Computed values

carbon (#227), (111) surface, film thickness: 6.2 Å, termination: H | r²SCAN | electron affinity χ: 0.6 eV
InAlGaAs3 (#20), (110) surface, film thickness 16.5 Å | GGA-PBE | electron affinity χ: 4.2 eV
ordered Cd0.5Hg0.5S0.5Te0.5 (#156), (11-20) surface, film thickness 8.7 Å | GGA-PBE | electron affinity χ: 4.3 eV
TiSn3S7Se (#8), 2D sheet, 2L | r2SCAN+rVV10 (remark: doubtful) | electron affinity χ: 6.0 eV